Simulation summary

PBE0 gives a N–F defect pair (N(i)–F(O)) in monoclinic HfO2 [P2_1/c] (remark: F_O–N_i can rearrange into a lower defect) a metastable (+/2+) CTL above the VBM of 2.60 eV and a metastable (0/+) CTL above the VBM of 2.61 eV.